{"compound": "rhombohedral SnSb2Te", "space_group": "R3m", "method": "r²SCAN+rVV10", "exfoliation energy [meV/Å²]": 22.3, "exfoliation energy without the dispersion term [meV/Å²]": 6.7}
{"compound": "Pd29Se4", "space_group": "P4mm", "method": "DFT (LDA)", "density [g/cm³]": 10.99, "energy above competing phases [meV/atom]": 29, "states at Fermi level [per eV per atom]": 1.70}
{"compound": "half-Heusler CoTiSb", "system": "Co-site Fe (Fe_Co)", "method": "a hydrogen-like model (on r²SCAN's band mass)", "remark": "a hydrogen-like estimate", "defect's acceptor level, above the valence-band top [eV]": 0.03, "defect's deepest level, from the nearer band edge [eV]": 0.03}
{"compound": "rhombohedral AuRb3Se2", "space_group": "R-3c", "method": "r²SCAN+rVV10", "shear modulus [GPa]": 6, "Young's modulus [GPa]": 17}
{"compound": "tetragonal Zn2CdMgSe4", "space_group": "I-42m", "system": "neutral Se vacancy (V_Se)", "method": "r²SCAN+rVV10", "change of the net moment by a vacancy [μB]": 0.00}
{"compound": "monoclinic ZrK2Ge2O7", "space_group": "C2/c", "system": "(001)-oriented surface, another cut of the same face", "method": "r²SCAN+rVV10", "surface energy [J/m2]": 1.18}
{"compound": "monoclinic Hf12Si13", "space_group": "P2/m", "method": "DFT-r2SCAN", "mean surface energy of the equilibrium shape [J/m²]": 1.25, "share of the equilibrium shape on its main form of face [%]": 47, "flatness of the equilibrium shape": 1.8, "elongation of the equilibrium shape": 1.04, "sphericity of the equilibrium shape": 0.80, "formation energy of a 5 nm particle [eV per atom]": -0.580}
{"compound": "tetragonal Au7Cu", "space_group": "I4/mmm", "method": "DFT-r2SCAN", "computed band gap [eV]": 0.00}
{"compound": "monoclinic Sn2Al2GaInZn2N8", "space_group": "Pc", "method": "r²SCAN+rVV10", "energy above competing phases [meV/atom]": 17}
{"compound": "rhombohedral Cr2AgSe4", "space_group": "R-3m", "method": "DFT-r2SCAN", "bulk modulus [GPa]": 51}
{"compound": "monoclinic AlBeTi35Hf11", "space_group": "Pm", "method": "DFT-r2SCAN", "shear modulus [GPa]": 45, "Young's modulus [GPa]": 119}
{"compound": "orthorhombic Ta2ZrC", "space_group": "Cmmm", "system": "(021)-oriented surface", "method": "DFT-r2SCAN", "work function [eV]": 4.25}
{"compound": "triclinic PtCs2Ge2", "space_group": "P-1", "method": "r²SCAN+rVV10", "density [g/cm³]": 6.31, "energy above competing phases [meV/atom]": 108, "cohesive energy [eV/atom]": 3.44, "states at Fermi level [per eV per atom]": 0.56}
{"compound": "tetragonal ReMo2Si", "space_group": "P42/mmc", "method": "vdW-DF-cx", "computed band gap [eV]": 0.00}
{"compound": "cubic NaBaGeTaO6", "space_group": "F-43m", "method": "DFT-HSE06", "computed band gap [eV]": 5.30}
{"compound": "monoclinic Li3B13N14", "space_group": "Pm", "method": "DFT-HSE06", "computed least direct gap [eV]": 2.71}
{"compound": "tetragonal IrRuFeGe", "space_group": "P4/nmm", "method": "DFT-r2SCAN", "volume [Å³/atom]": 13.6}
{"compound": "rhombohedral In3MgAs3Te", "space_group": "R3m", "method": "r²SCAN+rVV10", "density [g/cm³]": 5.11, "energy above competing phases [meV/atom]": 34, "cohesive energy [eV/atom]": 3.17}
{"compound": "monoclinic Na2CS3", "space_group": "C2/c", "method": "r²SCAN+rVV10", "formation energy [eV/atom]": -0.59}
{"compound": "orthorhombic SnSe", "space_group": "Cmmm", "method": "r²SCAN+rVV10", "density [g/cm³]": 6.22, "cohesive energy [eV/atom]": 3.47, "states at Fermi level [per eV per atom]": 0.137, "experiment": "SnSe (Pnma): density 6.18 g/cm³ (theoretical (fully dense) density), cohesive energy 619 kJ/mol (heats of formation)"}
{"compound": "hexagonal BiIn2Ni3", "space_group": "P6/mmm", "method": "DFT-r2SCAN", "volume [Å³/atom]": 17.9}
{"compound": "trigonal In2Zr4C3", "space_group": "P-3m1", "method": "r²SCAN+rVV10", "volume [Å³/atom]": 16.7}
{"compound": "rhombohedral Ga3In7Ag2S16", "space_group": "R3m", "method": "DFT-r2SCAN", "volume [Å³/atom]": 21.9}
{"compound": "tetragonal BiRu4Zr3", "space_group": "P4/mmm", "system": "(001)-oriented surface", "method": "r²SCAN+rVV10", "work function [eV]": 4.20}
{"compound": "Pd3Pb3Bi4", "space_group": "R-3", "system": "(10-11) surface", "method": "r²SCAN+rVV10", "surface energy [J/m2]": 0.60}
{"compound": "hexagonal Zn2Au3Y", "space_group": "P63/mmc", "method": "DFT-r2SCAN", "formation energy [eV/atom]": -0.57}
{"compound": "tetragonal AlGaHfGe", "space_group": "I-4m2", "system": "(112)-oriented surface", "method": "DFT-r2SCAN", "work function [eV]": 4.37}
{"compound": "Na2Si25C24H15I", "space_group": "P1", "method": "r²SCAN+rVV10", "depth of the self-trapped hole's level [eV]": 1.81, "hole self-trapping energy [eV]": 0.92}
{"compound": "tetragonal Al3MgCu2PS5", "space_group": "P-4", "system": "carriers: both", "method": "DFT-HSE06", "remark": "or more", "hole mass in HSE06, in the heaviest direction [mₑ]": 50}
{"compound": "triclinic FeGeSi30", "space_group": "P1", "system": "(112)-oriented surface, without spin polarization", "method": "DFT-r2SCAN", "remark": "perhaps lowered by a distortion", "surface energy [J/m2]": 1.48}
{"compound": "Zn2Fe3RhO8", "space_group": "P4332", "method": "r²SCAN+U", "computed band gap [eV]": 1.59}
{"compound": "rhombohedral Pb3Ge2Se6", "space_group": "R-3c", "method": "DFT-r2SCAN", "volume [Å³/atom]": 28.8}